Simulation summary

According to HSE06 with spin-orbit coupling, BiLi₇S₂ (C2/m) has a calculated energy gap of 1.71 eV.